Calculated properties

* AlN(10-10) (clean surface), surface Al atom (bonded to 3 N, and to N of the adsorbate; level with the adsorbate-free surface's top heavy atom; Al-N 1.85 to 1.97 Å, Al-adsorbate N 1.95 Å) beside reacted Ta(NMe2)5 (split into C8H24N4Ta (on Al and N) and C2H6N (on Al)), surface coverage 0.59 nm⁻²: PBEsol ΔSCF on r2SCAN+rVV10 geometries (remark: its lab check passed, but had no case like this; its calibration, in a metal, may not carry over; other products may be lower) Al 2p3/2 core-level binding energy (CLBE, from the surface's pre-adsorption vacuum level, aligned to one measured peak) 78.46 eV
* hydroxylated α-Al<sub>2</sub>O<sub>3</sub>(0001) surface with 5.1 terminal and 5.1 bridging OH groups per nm², surface Al atom (bonded to 4 O, and to O of the adsorbate; 1.5 Å below the adsorbate-free surface's top heavy atom) beside intact adsorbed acetylacetone (enol), surface coverage 0.73 nm⁻²: HSE06 ΔSCF on r2SCAN+rVV10 geometries (remark: its calibration, in a metal, may not carry over; a bond of the surface opens) Al 2p3/2 core-level binding energy (CLBE, from the surface's pre-adsorption vacuum level, aligned to one measured peak) 80.27 eV